DFT results

amorphous Si3N4 with 4.3 NH2 and 4.3 NH per nm², bis(ethylcyclopentadienyl)ruthenium adsorbed on a full inhibitor layer of butylamine (bound by BuNH2 → C4H11N*; 1.7 per nm²), 1.16 nm² cell, gas at 10 Pa
functional: transition-state theory on r²SCAN+rVV10
remark: not checked against measurements; one patch of a glass that a learned potential made; the reference layer relaxed to a lower form; the slab has a lower form; with estimated vibrations
log10 of the equilibrium fractional coverage by the intact molecule, ignoring reactions (250 °C): -4.5

pristine TiN(100), HfCl4 adsorbed on a full inhibitor layer of aniline (bound by aniline → C6H6N* + ½ H2; 4.5 per nm²), in-plane cell area 1.78 nm², pressure of the gas 10 Pa
functional: transition-state theory on r²SCAN+rVV10
remark: not checked against measurements; with estimated vibrations
log10 of the equilibrium fractional coverage by the intact molecule, ignoring reactions (250 °C): -9.8

model SiOCH: methylated a-SiO₂, 2.8 Si-CH₃ nm⁻², 1.4 OH nm⁻², MoO2Cl2 adsorbed on a full inhibitor layer of bis(dimethylamino)dimethylsilane (bound by SiMe2(NMe2)2 + H* → SiC4H12N* + C2H7N; 0.7 per nm²), in-plane cell area 1.45 nm², pressure of the gas 10 Pa
functional: transition-state theory on rev-vdW-DF2//r²SCAN+rVV10
remark: not checked against measurements; one patch of a glass that a learned potential made; the slab may have a lower form; with estimated vibrations
log10 of the equilibrium fractional coverage by the intact molecule, ignoring reactions (400 °C): -10.1

amorphous HfO₂ surface with an OH density of 6.7 nm⁻², (cyclopentadienyl)tris(dimethylamido)hafnium adsorbed on a full inhibitor layer of bis(dimethylamino)dimethylsilane (bound by SiMe2(NMe2)2 + H* → SiC4H12N* + C2H7N; 1.7 per nm²), less one molecule per cell,, in-plane cell area 1.19 nm², pressure of the gas 10 Pa
functional: transition-state theory on rev-vdW-DF2//r²SCAN+rVV10
remark: not checked against measurements; one patch of a glass that a learned potential made; with estimated vibrations
log10 of the equilibrium fractional coverage by the intact molecule, ignoring reactions (250 °C): -4.1

bare W(110) slab, dicarbonyl(methylcyclopentadienyl)(nitrosyl)molybdenum adsorbed on a full inhibitor layer of aniline (bound by aniline → C6H6N* + ½ H2; 2.0 per nm²), in-plane cell area 1.48 nm², pressure of the gas 10 Pa
functional: transition-state theory on rev-vdW-DF2//r²SCAN+rVV10
remark: not checked against measurements; with estimated vibrations
log10 of the equilibrium fractional coverage by the intact molecule, ignoring reactions (250 °C): 0.0

amorphous Al2O3 with 7.2 OH per nm², Mo(CO)6 adsorbed on a full inhibitor layer of pivalic acid (bound by tBuCOOH + OH* → C5H9O2* + H2O; 3.6 per nm²), 1.11 nm² cell, gas at 10 Pa
functional: transition-state theory on r²SCAN+rVV10
remark: not checked against measurements; one patch of a glass that a learned potential made; the slab has a lower form; with estimated vibrations
log10 of the equilibrium fractional coverage by the intact molecule, ignoring reactions (250 °C): -9.8